First-principles data

Compound	Symmetry	Case	Functional	Remark	Result
amorphous SiO₂ surface with 4.1 OH nm⁻²	-	etch step (*O)SiF3 + HF(g) + HF(g) → *OH + HF(g) + SiF4(g) (HF breaking the last Si-O back bond, with a second HF as the proton's relay; once the site has reacted with 2 HF), site with one Si atom initially bonded to three F (1.56, 1.57, 1.57 Å) and one O (1.60 Å), 1.45 nm² surface cell	ωB97M-V//r2SCAN+rVV10 with a CCSD(T) cluster correction	not checked against measurements; one patch of a glass that a learned potential made; one site of one small amorphous model; the surface is metastable, as it has a lower form	ΔEco-ads of the two molecules prior to reaction (negative means binding) -0.86 eV; E_rxn, isolated reactants to isolated products 0.00 eV; energy of the adsorbed products relative to the separated reactants, before desorption -0.72 eV
hexagonal lanthanum sesquioxide	P3̄m1, no. 164	C-for-O substitution, S = 1/2 center with charge -1, O site with CN = 6 and ⟨O–La⟩ = 2.73 Å, pseudo-D3d symmetry	r2SCAN on HSE06 geometries	-	integrated spin density summed over all C sites 0.79 electrons; integrated spin density summed over all La sites 0.13 electrons; integrated spin density summed over all O sites 0.08 electrons
tetragonal LuNi₂Ge₂	I4/mmm, no. 139	structure optimized with r2SCAN	r2SCAN + Boltzmann transport with a constant mean free path	this method missed its lab check; the mean Hall coefficient's sign depends on the scattering that is assumed; the bands' parts of the mean Hall coefficient nearly cancel, so unequal scattering could change even its sign	ordinary RH at 295 K (H ∥ a, low-field limit, negative if electron-like) 0.501 ×10⁻¹⁰ m³/C; low-field ordinary RH (295 K, H ∥ c) -1.02 ×10⁻¹⁰ m³/C; ordinary ⟨RH⟩ (295 K, B → 0, orientation average) -0.008 ×10⁻¹⁰ m³/C
CH* dissociation to C* and H* on the Co/Si termination of CoSi(100)	-	-	rev-vdW-DF2	this method missed its lab check	energy barrier for the surface reaction from the adsorbed initial state 1.85 eV
polar orthorhombic (Pca21) Hf0.5Zr0.5O2	-	(001) film at -3% biaxial strain, one quasi-random Hf16Zr16O64 cell, single domain, axis 1 the long one and 3 along the polarization as counted from fluorite	r²SCAN	not checked against measurements	C11 485 GPa; C22 411 GPa; C33 439 GPa; C23 165 GPa; C13 149 GPa; C12 220 GPa
the reactant complex of the gas-phase reaction Ru(tmm)(CO)2 + SiH(OSiH3)3 → RuH(Si(OSiH3)3)(tmm)(CO)2	-	singlet; second reactant: a molecular model of a hydride; surface modeled: silica; tmm: trimethylenemethane	ωB97M-V//ωB97X-D3(BJ)	not checked against measurements	ΔH(298 K) relative to separated reactants -126.0 kJ mol⁻¹
the Al adatom on Al-terminated D019 Al3Y(10-11)	-	ideal cut, lowest-energy termination	r²SCAN	not checked against measurements; this ideal face wouldn't be stable in equilibrium	Vineyard hopping prefactor ν across [010] 3.0 THz; magnitude of the imaginary phonon frequency at the diffusion saddle point, across [010] 1.8 THz
tetragonal TiPt₈	I4/mmm, no. 139	-	HSE06	not checked against measurements; this method has a lower state, which isn't used	areal ballistic conductance for transport normal to the (001) plane 0.999 ×10¹⁵ S/m²; areal ballistic conductance for transport normal to the (100) plane 0.923 ×10¹⁵ S/m²; areal ballistic conductance for transport normal to the (110) plane 0.911 ×10¹⁵ S/m²; areal ballistic conductance for transport normal to the (101) plane 1.00 ×10¹⁵ S/m²; areal ballistic conductance for transport normal to the (111) plane 0.996 ×10¹⁵ S/m²; average Sharvin conductance per unit area over all plane orientations 0.962 ×10¹⁵ S/m²
polar orthorhombic (Pca21) Hf₀.₅Zr₀.₅O₂ with Sc on 6.25% of the cation sites and compensating vacancies on 1.56% of the O sites	-	Hf₁₅Zr₁₅Sc₂O₆₃ SQS (one configuration), (001) film, in-plane strain +3% biaxial, single domain, long axis labelled 1, polarization axis labelled 3 with its sense taken from the fluorite parent	r2SCAN+rVV10	not checked against measurements	C44 77 GPa; C55 52 GPa; C66 85 GPa
SiBr₃I(ads) → SiBr₃(ads) + I(ads) on Si-terminated tetragonal MoSi₂(112)	-	-	r2SCAN+rVV10//rev-vdW-DF2	the same calculation in rev-vdW-DF2 missed its lab check; an adsorbate has partly split	energy barrier for the surface reaction from the adsorbed initial state 0.53 eV
hydroxylated bixbyite Y2O3(111), with 3.1 bridging OH per nm²	-	surface Y atom (bonded to 6 O, and to Cl of the adsorbate; 1.2 Å below the adsorbate-free surface's top heavy atom) beside the adsorbed product of the step O-H* + HfCl4 → O-HfCl3* + HCl, coverage 0.52 per nm²	HSE06 ΔSCF on r2SCAN+rVV10 geometries	its lab check passed, but had no case like this; its calibration, in a metal, may not carry over; the product may have lower forms; less sure for a transition metal in a compound	binding energy Eb of the yttrium 3d5/2 level with respect to the vacuum level of the surface without adsorbates (calibrated to one measured line) 160.79 eV
zinc-blende InAs	F-43m	Zr on In's site, charge +1, no free-carrier scattering, 1e20 defects/cm³	PBEsol (partly with r2SCAN force constants) + T-matrix and Boltzmann transport	the same calculation in r2SCAN missed its lab check on dopants that give free carriers; the defect's scattering is probably a little low; the host's gap nearly or wholly closes in this functional	mean phonon-defect scattering rate τ⁻¹ at 0.5 THz from the force-constant perturbation VK alone 0.33 ns⁻¹; mean phonon-defect scattering rate τ⁻¹ at 1 THz from the force-constant perturbation VK alone 14 ns⁻¹; mean phonon-defect scattering rate τ⁻¹ at 1.5 THz from the force-constant perturbation VK alone 52 ns⁻¹; mean phonon-defect scattering rate τ⁻¹ at 2 THz from the force-constant perturbation VK alone 29 ns⁻¹
gaseous GeCl4(py)⁻	-	doublet, in loosely held pieces, anion of: tetrachloro(pyridine)germanium	ωB97X-D3(BJ)	-	shortest Ge–Cl distance 2.218 Å; r(Ge-N) 6.935 Å
a-In-Zn-O (cation ratio In:Zn = 1:1)	-	O atom (bonded to 2 In and 1 Zn at 1.93 to 2.13 Å), defect-free, melt-quenched sample 3	r2SCAN with semicore states	such values missed their lab check; a learned potential made the glass	C_Q (e²qQ/h) of ¹⁷O 5.26 MHz
protolysis reaction TiI₄(g) + (CH₃)₂NNH₂(g) → Ti(CH₃N(CH₃)NH)I3(g) + HI(g)	-	-	ωB97X-D3(BJ)	-	r_Ti–N (new bond in product 1) 1.87 Å; first-product Mayer bond order for the newly created Ti–N bond 1.61; Hirshfeld charge q(Ti) in the first product 0.26 e; newly formed H–I bond distance in product 2 1.61 Å; Mayer bond order between the newly bonded H and I atoms in the second product 0.99
a-In-Ga-O (cation ratio In:Ga = 3:1)	-	O atom (bonded to 3 In at 2.03 to 2.07 Å), defect-free, melt-quenched sample 2	r2SCAN with semicore states	such values missed their lab check; a learned potential made the glass	C_Q (e²qQ/h) of ¹⁷O 5.40 MHz
Cl⁻ coordination to the [BiCl₂(H₂O)₆]⁺ cation in water, giving neutral [BiCl₃(H₂O)₃] with loss of 3 H₂O	-	-	ωB97M-V/C-PCM//B3LYP-D4 with no outer waters	the same calculation in ωB97M-V/SMD missed its lab check	log10 of the complex formation constant at 25 °C 7.3
CCCHCCC* dissociation into CHCCC* and C2* on Mo(321)	-	-	harmonic transition-state theory on r2SCAN+rVV10//rev-vdW-DF2	the same calculation in rev-vdW-DF2 missed its lab check on barriers	log10 k_fwd (s⁻¹) at 200 °C 6.9; log10 k_fwd (s⁻¹) at 300 °C 8.0; log10 k_fwd (s⁻¹) at 400 °C 8.8; common logarithm of the rate constant of the back reaction in s⁻¹ per site, at 300 °C and unit coverages 0.7
W in place of one Si atom 4.5 Å below the Si-terminated IrSi(011) surface	-	axes b < a < c	rev-vdW-DF2	a whole plane shifted sideways, so it may depend on the slab's size	z(W) − z(top atoms of clean surface) -4.49 Å; deviation of the tungsten atom from the regular lattice position 0.52 Å; minimum W–Ir interatomic distance 2.44 Å; minimum W–Si interatomic distance 2.88 Å; net charge on tungsten (Bader partitioning) 1.18 e; maximum atomic displacement d_max in the host 0.58 Å
vapor-phase elimination of atomic Cl from SF₄Cl to give SF₄	-	-	ωB97M-V//ωB97X-D3(BJ)	not checked against measurements	bond cleavage energy at 0 K 0.17 eV
orthorhombic molybdenum hemicarbide	Pbcn, no. 60	Mo vacancy hopping, self-diffusion, axes a < c < b, rich limits set by the pure elements or spontaneous vacancies, ignoring other compounds	PBEsol on r2SCAN geometries	the same calculation in r2SCAN missed its lab check; diffusion in real samples may be far faster	activation energy of diffusion with equilibrium vacancies, Mo-rich 5.57 eV; activation energy of diffusion with equilibrium vacancies, C-rich 5.27 eV
aqueous reaction Si(NH₂)₃-N(SiH₃)₂ + H₂PO₄⁻ (Si–N scission, SiN_x cluster model)	-	3 additional explicit water molecules, 1 M etchant, associative mechanism	r2SCAN-D4/SMD//B3LYP-D4	this method missed its lab check; probably overstates the barrier, as another protonated group would leave first; ωB97M-V's Si-N barriers are far below those from measured etch rates	overall free-energy barrier ΔG‡ (25 °C, largest climb from the reactants or any earlier minimum, even an off-pathway one) 52.2 kJ mol⁻¹; log10 of the Eyring rate constant per bond (s⁻¹) at 25 °C and 1 M etchant 3.6
bare W(110) surface	-	full inhibitor layer of methanesulfonic acid (bound by MeSO3H → CH3SO3* + ½ H2), 1.48 nm² slab cell, inhibitor loading 6.1 molecules/nm²	rev-vdW-DF2//r2SCAN+rVV10	r2SCAN+rVV10 missed its lab check on layers' densities and losses	total reaction energy of the layer divided by its number of molecules -2.07 eV; re-adsorption reaction energy of the least strongly bound molecule -0.67 eV
gaseous thiophene	-	-	binary-encounter-Bethe (BEB) theory on Hartree-Fock orbitals with an ωB97M-V threshold	-	maximum total electron-impact ionization cross section 11.9 Å²
H/GaN(0001), with the reaction site excluded from the H coverage	-	reaction C2H5* + H* → C2H6(g) (recombinative desorption) at two neighbouring top atoms (Ga-C2H5 and Ga-H), H coverage of 3/4 monolayer, surface supercell of 1.05 nm²	r2SCAN+rVV10	not checked against measurements	E_rxn to fully separated products 2.20 eV; reaction energy ΔE before by-product desorption, products adsorbed 1.96 eV; E_des (product) 0.24 eV
atomic Cl adsorbed on Ge(111), with one H on each top Ge atom	-	coverage 0.80 per nm²	ωB97M-V//r2SCAN+rVV10	not checked against measurements; at best metastable, as a reacted form is lower in r2SCAN+rVV10; a bond of the surface opens	adsorption energy E_ads (negative = exothermic) -1.23 eV; adsorption energy using one-half the total energy of free Cl₂ as the zero 0.02 eV
4H-SiC(0001), otherwise H-terminated	-	reaction SiHCl3(g) → SiCl3* + H* (dissociative adsorption) at two neighbouring top atoms (bare Si and bare Si), lateral cell area of 0.98 nm²	r2SCAN+rVV10	-	new Si-Si bond length in the product 2.51 Å; new H-Si bond length in the product 1.48 Å
the aqueous conversion of [Cu(CH4N2O)(H2O)2]⁺ (T-shaped, singlet, ligand bound by 1 carbonyl O) to [Cu(CH4N2O)(H2O)]⁺ (linear, singlet, ligand bound by 1 carbonyl O)	-	balanced by liquid water; ligand, in any protonation state: urea	ωB97M-V/SMD//B3LYP-D4 with 12 explicit outer waters and a learned potential's vibrations	not checked against measurements; unsure by about 10 kJ/mol	Gibbs energy change under standard-state conditions at 25 °C 25.0 kJ mol⁻¹
gaseous Ru(PhEt)(cod)⁻	-	doublet, anion of: (1,5-cyclooctadiene)(ethylbenzene)ruthenium	ωB97X-D3(BJ)	the ion is at best metastable	shortest centre–ligand Ru–C bond distance 2.078 Å; center-to-ligand d_max(Ru–C) 2.583 Å; PhEt-Ru-cod angle 177 degrees
V2B3	Cmcm	(011) top surface, current along [100], single crystal with fully diffuse surfaces	r2SCAN + a Boltzmann size-effect model	not checked against measurements; its bulk resistivity comes from a calculation that missed its lab check	ρ_film (5 nm, 295 K) 26.7 micro-ohm cm; ρ_film (10 nm, 295 K) 19.8 micro-ohm cm; ρ_film (20 nm, 295 K) 16.1 micro-ohm cm
interface of fcc Cu and R3̄m CaSi₂ with Cu(111) ∥ CaSi₂(112̄0)	-	stacking from bottom to top, 12:1 coincidence cell, strain ≤ 1.4%, close-packed rows rotated by 1° from one crystal to the next	PBEsol + Landauer transport	the same calculation in r2SCAN missed its lab check on sharp joins of pure metals; an idealized interface	RA 4.50 fΩ m²; average electron reflection coefficient, incident from the bottom Cu 87.7 %; mean interface reflection probability for electrons from the upper CaSi₂ 36.2 %; Landauer G/A 0.1375 ×10¹⁵ S/m²
WSi2	I4/mmm	C11b structure, in biaxial tension in (110), equal strains in the plane, free along its normal	r²SCAN	-	volumetric strain under a biaxial strain of 0.8% 1.3 %; volumetric strain under a biaxial strain of 2% 3.4 %; volumetric strain under a biaxial strain of 4% 6.8 %; volumetric strain under a biaxial strain of 6% 10.2 %; volumetric strain under a biaxial strain of 8% 13.8 %